Calculated properties

* amorphous Al2O3 with 7.2 OH per nm², reaction O-H* + IiPr → O* and (IiPr·H)* (IiPr = 1,3-diisopropylimidazol-2-ylidene), 2.22 nm² cell, gas at 10 Pa: transition-state theory on ωB97M-V//r²SCAN+rVV10 (remark: r2SCAN+rVV10 missed its lab check on sticking probabilities; no saddle was found; one patch of a glass that a learned potential made; the path is probably at a poor site; the slab has a lower form) log10 of the forward rate per site in s⁻¹, ignoring the reverse reaction (250 °C) 4.3
* gaseous Ti(NH2), name: amidotitanium: ωB97M-V//ωB97X-D3(BJ) change in the cation's energy on relaxing from the neutral's geometry -0.04 eV, change in the anion's energy on relaxing from the neutral's geometry -0.02 eV
* bond scission in SiH₃SiH₂* to give SiH₃* and SiH₂* on the CoSi(100) slab terminated by Co and Si and precovered with silicon at 12.8 atoms/nm², in-plane cell area 1.17 nm²: rev-vdW-DF2 Si-Si distance in the transition state (breaking bond) 2.60 Å, magnitude of the transition state's imaginary frequency (rigid slab) 124 cm-1, net Bader charge on the adsorbate in the transition state -0.08 e, zero-point correction to the forward barrier -0.02 eV
* Hf₀.₅Zr₀.₅O₂:Si (Pca2₁, Si on 6.25% of cation sites), uniform switching with polar-spacer interchange, (111) film, ε_biax = 0%, one quasirandom Hf₁₅Zr₁₅Si₂O₆₄ cell: PBEsol (remark: not checked against measurements; another path to the same state is lower) switching barrier 41.7 meV per formula unit
* HfAl₂O₅ in non-crystalline form, one H2O molecule, most stable site in a single supercell, center 0.94 Å from the nearest unperturbed host atom, shortest guest–host distance d(H–O) = 1.38 Å, static: r²SCAN+rVV10 (remark: a learned potential made the glass; bonds of the glass change; for the intact gas, which may also react with the glass; counted from a lower form of the glass) harmonic wavenumber of the guest with the glass held still (7th highest mode) 460 cm-1, harmonic wavenumber of the guest with the glass held still (8th highest mode) 340 cm-1, harmonic wavenumber of the guest with the glass held still (9th highest mode) 310 cm-1
* N1 Ta1 (space group P6̄m2), Co diffusion by exchange with a vacancy, substitutional on the Ta site, paired with V_Ta: optB86b-vdW on r²SCAN geometries (remark: not checked against measurements) solute-vacancy binding energy (positive if they attract) 0.45 eV
* perovskite-type SrTiO₃ in which calcium replaces 4 of the strontium atoms in 8 formula units, one quasi-random cell, (001) film at 0% biaxial strain, space group Pm: r²SCAN+rVV10 (remark: not checked against measurements; for one orientation of the dopants) mean in-plane stress (positive if tensile) -0.6 GPa
* PH3 adsorbed on Mo(110), with half a layer of O in threefold hollows (2×1), coverage 0.89 per nm², intact: vdW-DF2 shortest bond from adsorbate P to surface Mo 2.62 Å